{"formula": "Sc3Co3SnGe2", "sg": "P-62m", "xc": "r2SCAN", "net spin moment [Bohr magnetons per atom]": 0.00}
{"formula": "La4NiSb5", "sg": "P4mm", "xc": "r2SCAN+rVV10", "net spin moment [Bohr magnetons per atom]": 0.00}